PET-MAD-S 1.6 (machine-learned potential) predicts that ordered Mg0.6Zn0.4 in Immm has a V/N of 19.0 Å³ per atom.